According to HSE06-D3(BJ)//r2SCAN+rVV10, the etch step (*Si)SiCl3 + Cl(g) → *Si• + SiCl4(g) (Cl• breaking the last Si-Si back bond; once the site has reacted with 2 HCl) on Si(100)(2×1)-H, one H atop each dimer atom (cell area 1.18 nm²) (remark: this method missed its lab check on barriers; a barrierless path may exist; its electronic state is in doubt; semilocal DFT tends to lower or remove radicals' barriers; the saddle covers only a later part of the step; the saddle covers only part of the step) has a reverse barrier from the adsorbed products of 1.62 eV.